First-principles data

Crystal  System  Theory  Remark  Energy of the segregated solute minus that of the solute on a substitutional site in bulk Al [eV]
Zr at the Al(111)/TiN(111) coincidence interface with Ti-terminated TiN  solute occupying an Al site 3.6 Å from the interface plane, one per 0.90 nm², surface cells matched 13:12, rotated by 16.1°, TiN strained -1.7% and -1.7%  r²SCAN  not checked against measurements; an idealized interface, with no sites tried inside the TiN; may depend on the cell's size  0.14